Al3Hf (I4/mmm), free-standing 1.88 nm thick (112) film, D022 structure, 8 atomic layers
functional: r2SCAN meta-GGA
remark: this method missed its lab check on elements' work functions
work function: 4.02 eV

am-Ga2O3, O atom (bonded to 3 Ga; 3.22 Å from the defect) at interstitial H (charge -1; as H on metal; nearest metals Ga at 1.6 Å, Ga at 2.0 Å, Ga at 2.7 Å, Ga at 2.9 Å and Ga at 2.9 Å)
functional: r2SCAN meta-GGA
remark: such values missed their lab check; a learned potential made the glass; usually not the lowest form at this charge
quadrupole coupling C_Q of ¹⁷O: 6.34 MHz
field-gradient asymmetry η: 0.54

o-HfO2 (Pca2_1), La_Hf-H_i complex, charge -2, C1 symmetry, local vibrational mode: the 2nd highest of 3
functional: r2SCAN meta-GGA
harmonic wavenumber: 1185 cm-1
harmonic wavenumber (D in place of the defect's H): 869 cm-1
harmonic wavenumber (¹⁸O in place of ¹⁶O at an O 2.27 Å from the defect's H): 1183 cm-1

vertically stacked bilayer of ZrSSe over ZrS2 (ZrSSe ordered S-Zr-Se from below) in AbC BcA stacking, stacking listed bottom to top, anions in uppercase, layers strained to a common in-plane lattice constant
functional: DFT-LDA
remark: not checked against measurements
valence band maximum relative to the vacuum above: -5.873 eV
conduction band minimum relative to the vacuum above: -5.707 eV

4H-SiC, Ga_Si-N_C complex, most stable geometry for each charge state
functional: r2SCAN meta-GGA
remark: not checked against measurements
lowest principal value of the elastic dipole (positive if it expands the crystal) (charge 0): 1.9 eV
middle principal value of the elastic dipole (positive if it expands the crystal) (charge 0): 1.9 eV
highest principal value of the elastic dipole (positive if it expands the crystal) (charge 0): 2.2 eV

the reaction Co(CH2CHCH2)(CO)3* → Co(CH2CHCH)(CO)3* + H* on Co/Si-terminated CoSi(100) precovered with 15.4 H per nm², 1.56 nm² cell
functional: rev-vdW-DF2
remark: this method missed its lab check on clean surfaces' barriers; an adsorbed state may be short-lived
activation barrier from the adsorbed reactant: 0.74 eV

c-Si, N_Si-S_Si complex, charge 0, spin 1/2, about C3v symmetry, nucleus: Si with 4 Si at 2.35 to 2.36 Å, 3.84 Å from the atom with the most spin, mean of 3 alike
functional: HSE06 hybrid DFT
remark: the cell is far too small for this state; sensitive to the k-mesh
net spin on the atom (in its Voronoi cell): 0.007 electrons
net s spin on the atom (in its PAW sphere): 0.001 electrons
net p spin on the atom (in its PAW sphere): 0.001 electrons

CaMgSi2O6 in non-crystalline form, reaction Mg-O + HF → Mg-F + H-O of one molecule with one Mg-O bond, at one typical 2.14 Å bond of the attacked MgO4 unit, leaving-group O attached to 1 Si and 3 Mg, its other bonds at 88°, 116° and 133° to this one
functional: PBE0-D3(BJ) on r²SCAN+rVV10 geometries
remark: the same calculation in r2SCAN+rVV10 missed its lab check on reaction energies; a learned potential made the glass; other bonds change too; the search is unsure in glasses with a metal; the molecule falls apart with no barrier
reaction energy (from the free gas and the empty glass, negative if favourable): -0.72 eV

gaseous Pd(allyl)2, name: bis(allyl)palladium
functional: binary-encounter-Bethe (BEB) theory on G0W0 levels//ωB97X-D3(BJ)
remark: not checked against measurements
peak total electron-impact ionization cross section: 23.9 Å²
electron energy at the peak of the ionization cross section: 72 eV

amorphous indium gallium zinc oxide with an atomic ratio of In:Ga:Zn = 2:1:1, Zn atom (bonded to 4 O; 3.72 Å from the defect) at an O vacancy holding one H (charge -1; as H on metal; the missing O was bonded to 1 Ga and 2 Zn; nearest metals Zn at 1.6 Å, Ga at 1.6 Å, Zn at 2.6 Å, Zn at 2.7 Å and Zn at 3.4 Å)
functional: HSE06 on r²SCAN geometries
remark: such values missed their lab check; a learned potential made the glass; it may ionize in a larger cell; metals trap two of the electrons, and in HSE06 such forms are almost never as stable as charge +1
quadrupole coupling C_Q of ⁶⁷Zn: 17.9 MHz

protolytic elimination of HCl from SiCl4 + PH3 to form PH2SiCl3 in the gas phase
functional: ωB97X-D3(BJ)
Si-Cl distance (reacting bond in the first reactant): 2.02 Å
Si-Cl Mayer bond order (reacting bond in the first reactant): 1.25
Hirshfeld charge on the Si in the first reactant: 0.34 e
H-P distance (reacting bond in the second reactant): 1.42 Å
H-P Mayer bond order (reacting bond in the second reactant): 0.98

amorphous indium gallium zinc oxide with an atomic ratio of In:Ga:Zn = 2:1:2, O atom (bonded to 3 In; 3.47 Å from the defect) at interstitial H (charge +1; as a hydroxyl; nearest metals Zn at 2.5 Å, Zn at 2.6 Å, In at 2.8 Å, In at 2.8 Å and In at 3.2 Å)
functional: LAK on r²SCAN geometries
remark: such values missed their lab check; a learned potential made the glass; includes a lasting rearrangement of the glass
quadrupole coupling C_Q of ¹⁷O: 3.98 MHz

bare WC(0001), ending in W, ordered monolayer of the phosphonic acid C6H7O3P (R-PO(OH)2 → RPO3H* + ½ H2, R = phenyl), molecular coverage 3.42 nm⁻², 1 per periodic cell
functional: r²SCAN+rVV10 on rev-vdW-DF2 geometries
remark: this kind of calculation missed its lab check; such changes were mostly too negative
change in work function on coating: -2.97 eV

hydroxylated α-Al2O3 substrate, (0001) face, bridging OH site density 15.3 nm⁻², reaction O-AlMe(OiPr)* + H2O2 → O-Al(OMe)(OiPr)* + H2O (oxidant's insertion; following O-H* + AlMe2(OiPr) → O-AlMe(OiPr)* + CH4; the grafted Al is bonded to one O and one OH of the surface), 1.37 nm² simulation cell
functional: r²SCAN+rVV10
remark: not checked against measurements
adsorption energy before reaction (negative if bound): -1.02 eV
reaction energy (from the separated reactants to the separated products): -3.98 eV
reaction energy (from the separated reactants to the adsorbed products, before desorption): -4.72 eV
desorption energy of the gaseous product: 0.74 eV

Ti diffusion along the Σ7 (0001) twist grain boundary in hcp Ru
functional: DFT (PBEsol)
remark: the same calculation in r2SCAN missed its lab check
activation energy including any defect formation (along [3-1-20]): 3.61 eV
activation energy including any defect formation (along [-15-40]): 3.61 eV
activation energy in the easiest direction minus the bulk's: -1.71 eV
activation energy in the easiest direction minus the bulk's, plus the segregation energy: -2.09 eV

reactant complex (RC) for the ligand-exchange reaction WO(CH3)3Cl + Al(CH3)3 → WO(CH3)4 + Al(CH3)2Cl in the gas phase, spin multiplicity 1
functional: ωB97X-D3(BJ)
W-Cl distance (bond that the reaction breaks): 2.27 Å
W-Cl Mayer bond order (bond that the reaction breaks): 1.16
Al-C distance (bond that the reaction breaks): 1.98 Å
Al-C Mayer bond order (bond that the reaction breaks): 0.98
W-C distance (bond that the reaction forms): 3.51 Å
W-C Mayer bond order (bond that the reaction forms): 0.08

reaction MoH2Cp2* → MoHCp2* + H* on Mo(321) precovered with 1.8 (Cp) per nm², periodic surface cell of 1.67 square nanometres
functional: r²SCAN+rVV10//rev-vdW-DF2
remark: the same calculation in rev-vdW-DF2 missed its lab check on clean surfaces' barriers
energy of the transition state less that on the clean surface, both relative to the gas: 1.21 eV

Si3N4, primary knock-on nitrogen atom, β-Si3N4 lattice, site on a triad axis, 3-fold coordinated by Si, cell size 182 atoms, temperature 0 K, recoil misaligned from [10-10] by ca. 3° and aimed 6° off a bonded neighbour, Si atom at a lateral offset of 0.2 Å and a forward distance of 1.7 Å
functional: r²SCAN molecular dynamics
greatest kinetic energy of any other atom (after a recoil of 35.7 eV): 22.5 eV
greatest kinetic energy of any other atom (after a recoil of 42.8 eV): 27.6 eV
greatest kinetic energy of any other atom (after a recoil of 46.9 eV): 30.6 eV
greatest kinetic energy of any other atom (after a recoil of 51.4 eV): 34.0 eV

freestanding monolayer h-BN, one impact of a neutral 25 eV Ne atom, incident along the normal, aimed at a point 0.1 Å from the highest B atom, on a line that passes 0.10 Å from B at the top and 1.38 Å from N at the top, slab at 0 K
functional: r²SCAN molecular dynamics
remark: one trajectory, not a mean
greatest depth of the Ne (below the host's highest atom, negative above it): -0.73 Å
closest approach of the projectile to any B atom: 1.05 Å
closest approach of the projectile to any N atom: 1.71 Å
greatest recoil energy of any of the slab's B atoms: 8.71 eV
greatest recoil energy of any of the slab's N atoms: 3.18 eV

near-interface oxygen vacancy in a-HfO2/a-Al2O3, 1.9 Å into a-HfO2 from interface 1, 3 Hf neighbors (E_F = E_VBM of a-HfO2, μ set by O2 molecules)
functional: HSE06 hybrid DFT
remark: one site in one model; the defect moves or rebonds away from this site; a lower structure may be missing; not checked against measurements
formation energy (charge +2): -3.01 eV

HfO2 on GaN(0001), Ga atom (bonded to 4 N at 1.86 to 2.05 Å; 1.9 Å from the defect's centre; 1.5 Å into the GaN from the interface at the N face (000-1) of GaN) at an N dangling bond (backed by three Ga) (charge -1; 1.1 Å into the GaN from the interface at the N face (000-1) of GaN) in a stack
functional: HSE06 ΔSCF
remark: atoms' shifts narrowly missed their lab check; one small model of the interface
core-level Ga 2p binding-energy shift (relative to the same atom without the defect): -0.73 eV

lone Ni ad-atom on Ag(100)
functional: transition-state theory on PBEsol with r²SCAN+rVV10's prefactor
remark: the same calculation in r2SCAN+rVV10 missed its lab check on barriers
rate per path of hopping in the easiest direction (25 °C): 0.00021 s⁻¹
rate per path of hopping in the easiest direction (100 °C): 0.40 s⁻¹
rate per path of hopping in the easiest direction (250 °C): 2200 s⁻¹
rate per path of hopping in the easiest direction (400 °C): 260000 s⁻¹

amorphous Ga-Zn-O with Ga:Zn = 1:1, Zn atom (bonded to 4 O at 1.91 to 2.04 Å), non-defective cell, melt-quench realization 7
functional: r²SCAN with semicore states
remark: such values missed their lab check; a learned potential made the glass
quadrupole coupling C_Q of ⁶⁷Zn: 20.7 MHz

cyclo[C(CH3)(SiH3)CHCHCHCH] on ZrSi2(021) with Si termination (cell axes ordered c < a < b)
functional: rev-vdW-DF2
remark: this method missed its lab check on binding energies
harmonic free energy of adsorption at 10 Pa (200 °C): 0.13 eV
harmonic free energy of adsorption at 10 Pa (300 °C): 0.44 eV
harmonic free energy of adsorption at 10 Pa (400 °C): 0.76 eV

free-standing Hf0.5Zr0.5O2 slab (parent phase: antipolar orthorhombic Pbca, orientation: (001), cation layers: 6), Miller indices referred to a 10.0 × 5.2 × 5.1 Å cell, Hf and Zr alternating plane by plane, unpassivated, 2 Gd on Hf sites and 1 O vacancy per 53 Å² surface cell, dopants in the central layers
functional: r²SCAN+rVV10
remark: not checked against measurements; the doped film is only metastable; includes a rearrangement of a face
solution energy (taking up bixbyite Gd2O3 and giving off monoclinic HfO2): 0.324 eV per Gd
magnitude of the change on doping in the vacuum-level step: 0.50 eV

Cr monomer at a close-packed step on Cu(100)
functional: transition-state theory on r²SCAN+rVV10
remark: this method missed its lab check on barriers
rate per path of hopping on the terrace (25 °C): 1.5e+06 s⁻¹
rate per path of hopping on the terrace (100 °C): 2.8e+07 s⁻¹
rate per path of hopping on the terrace (250 °C): 7.9e+08 s⁻¹
rate per path of hopping on the terrace (400 °C): 5e+09 s⁻¹

BP (F-43m), P_B at the B core of the 30° Shockley partial dislocation, Burgers vector 1/6⟨112⟩, line along ⟨110⟩, glide plane (111), core structure: glide set, with its core atoms paired along the line, one defect per 12.8 Å of line
functional: r2SCAN meta-GGA
remark: not checked against measurements; includes the potential of a charged line, which depends on the cell
transition level above the bulk valence band (+2/+1, at the core): 0.86 eV

single magnesium adatom at an A-type step, with its square microfacet, on Ti(0001)
functional: transition-state theory on r²SCAN+rVV10 with PBEsol's prefactor
remark: this method missed its lab check on barriers
rate per path of hopping along the step's foot (25 °C): 3.6e+09 s⁻¹
rate per path of hopping along the step's foot (100 °C): 1.4e+10 s⁻¹
rate per path of hopping along the step's foot (250 °C): 6.6e+10 s⁻¹

amorphous In-Ga-O with In:Ga = 1:2, O atom (bonded to 1 In and 2 Ga; 3.41 Å from the defect) at interstitial H (charge -1; as H on metal; nearest metals In at 1.7 Å, In at 2.3 Å, Ga at 3.0 Å, In at 3.1 Å and Ga at 3.1 Å)
functional: HSE06 on r²SCAN geometries
remark: such values missed their lab check; a learned potential made the glass; usually not the lowest form at this charge
quadrupole coupling C_Q of ¹⁷O: 6.27 MHz

reaction HfCpCl3* → Hf(cyclo[CCHCHCHCH])Cl3* + H* on Si-terminated HfSi(210) (axes b < c < a)
functional: optB88-vdW//rev-vdW-DF2
remark: this method puts whole depositions too far uphill; an adsorbate's ring lies on the surface, and has nearly left its metal
reaction energy (each species adsorbed separately): 0.15 eV

Nb (Im-3m), dissolved Os
functional: RPBE on r²SCAN geometries
remark: the same calculation in r2SCAN missed its lab check on differences between solutes
equilibrium activation energy of diffusion by vacancies, from its most stable site: 4.31 eV

am-In2O3, O atom (bonded to 4 In; 3.01 Å from the defect) (the higher in coupling of 2 such) at an O vacancy holding one H (charge +1; as H on metal; the missing O was bonded to 4 In; nearest metals In at 2.3 Å, In at 2.4 Å, In at 2.5 Å, In at 2.5 Å and In at 3.0 Å)
functional: r2SCAN meta-GGA
remark: such values missed their lab check; a learned potential made the glass
quadrupole coupling C_Q of ¹⁷O: 3.24 MHz
field-gradient asymmetry η: 0.52